At the r2SCAN level, CrSbS2 (space group R-3m, #166) shows a Fermi-level density of states g(EF) in the presence of SOC of 0.15 per eV per atom.